underdense amorphous InGaZnO4 of density 5.53 g/cm³, O atom (bonded to 1 In, 1 Ga and 1 Zn; 2.72 Å from the defect) at an O vacancy holding one H (charge +1; as H on metal; the missing O was bonded to 1 Ga and 2 Zn; nearest metals Zn at 2.1 Å, Ga at 2.2 Å, Zn at 2.5 Å, Zn at 3.3 Å and Ga at 3.8 Å); HSE06 on r2SCAN geometries (remark: such values missed their lab check; a learned potential made the glass; includes a lasting rearrangement of the glass); NQCC C_Q for ¹⁷O: 4.79 MHz
magnesia (Fm-3m), migration of the In_Mg–V_Mg pair, path: the lowest for long-range travel, charge -1; PBEsol (remark: a rival form or path lies close; not checked against measurements); lowest eigenvalue of the saddle-point elastic dipole tensor relative to the orientation-averaged ground state (positive for lattice expansion): -4.9 eV; intermediate principal value of the saddle-point elastic dipole tensor relative to the orientation-averaged ground state (positive = expansive): -1.6 eV; largest principal value of the saddle-point elastic dipole tensor relative to the orientationally averaged ground-state dipole tensor (positive for lattice expansion): 14.7 eV
interstitial H in a non-crystalline In-Ga-Zn mixed oxide (In:Ga:Zn = 3:2:1 by moles of metal), 174-atom model no. 2; HSE06 (remark: a learned potential made the glass; not checked against measurements; the RPA puts such levels lower in energy); E_c − E(+1/-1) between the ground-state sites of the two charge states (q = -1: hydride only): -0.90 eV; E_CBM − ε(+1/-1), each charge state in its own ground-state site: -0.35 eV
amorphous indium zinc oxide with an atomic In:Zn ratio of 1:2, H atom (of a hydroxyl; nearest O at 0.979 and 1.86 Å; its O has Zn at 2.04 Å (which has 4 O), In at 2.17 Å (6 O), In at 2.24 Å (5 O)) at interstitial H (charge +1; as a hydroxyl; nearest metals Zn at 2.5 Å, In at 2.5 Å, In at 2.7 Å, In at 2.7 Å and In at 2.8 Å); HSE06 on r2SCAN geometries (remark: such values missed their lab check, which had only other elements; a learned potential made the glass); C_Q (e²qQ/h) of ²H: 0.246 MHz; EFG tensor asymmetry: 0.02
(32-53)-twin boundary in WC-prototype TaN; r2SCAN (remark: not checked against measurements); ideal work of cleavage of the bulk crystal on the GB planes: 7.11 J/m2
the gas-phase silylation RhCl(CO)2 + SiH2Cl2 → Rh(SiHCl2)(CO)2 + HCl; PW6B95-D3(BJ)//ωB97X-D3(BJ) (remark: not checked against measurements); molar reaction enthalpy Δ_rH at T = 298 K: 6.8 kJ/mol
tetragonal (P42/nmc) Hf0.25Zr0.75O2 doped with 6.25 at.% Ge (cation basis), fully relaxed, single Zr23Hf7Ge2O64 SQS; PBEsol (remark: the same calculation in r2SCAN+rVV10 missed its lab check; the cell is held, and may deform if free); ε_r^S (static, mean): 45.4; smallest principal static relative permittivity, strain-clamped: 20.4; intermediate principal value of the clamped static dielectric tensor: 55.4; highest principal static relative permittivity at constant strain: 60.4
complex formation equilibrium NH3 + [Pt(NH3)2(H2O)2]²⁺ ⇌ [Pt(NH3)3(H2O)]²⁺ + H2O in aqueous medium; ωB97M-V/SMD//B3LYP-D4 with 12 explicit outer waters plus a DLPNO-CCSD(T) correction found without them (remark: the same calculation in ωB97M-V/SMD missed its lab check; the method's mean absolute error on like measurements is 2.3 log units); common logarithm of the equilibrium binding constant at 25 °C: 10.1
Si dangling bond (two O neighbors and one Si neighbor) near the interface between SiO2 and Si0.75Ge0.25(110) pseudomorphically strained to Si, 1.4 Å into the amorphous SiO2 from interface 1, total charge 0, reaction: Si-H → H in one of that atom's back bonds; r2SCAN (remark: one path at one site in one model; the bonds that change differ from those named; a lower spin state wasn't relaxed; only H's modes are counted; the same calculation in HSE06 missed its lab check); ZPE correction to the forward barrier (H): -0.058 eV; ZPE correction to E_a,fwd with D in place of H: -0.041 eV; ZPVE correction to the reverse reaction barrier with H: -0.037 eV; ΔZPE‡_rev (D): -0.026 eV; change in reaction energy due to zero-point energy, for hydrogen: -0.021 eV; reaction-energy shift from zero-point motion for ²H: -0.015 eV
OH-terminated amorphous Al2O3 (7.2 OH nm⁻²), reaction MoCl5 → MoCl4* + Cl* at a full inhibitor layer of butylsilane (bound by SiH3(nBu) + H* → SiC4H11* + H2; 2.7 per nm²), 1.11 nm² surface unit cell; r2SCAN+rVV10 (remark: not checked against measurements; one patch of a glass that a learned potential made; the slab has a lower form); reaction energy with the products still adsorbed, referenced to the separated reactants: -0.65 eV
product complex of the gas-phase ligand exchange Ir(hfac)(CO)2 + AlH3 → IrH(CO)2 + AlH2(hfac), singlet; hfac: hexafluoroacetylacetonate; PBE0-D3(BJ)//ωB97X-D3(BJ) (remark: not checked against measurements); enthalpy relative to the separated reactants at 298 K: -284.3 kJ/mol
AlH(CH3)2Br adsorbed on Al-terminated Al3Ti(110); rev-vdW-DF2 (remark: this method missed its lab check; some starts fell apart, so it may be short-lived); ΔE_f [Al(s), HBr(g), CH4(g), H2(g) reference]: -1.28 eV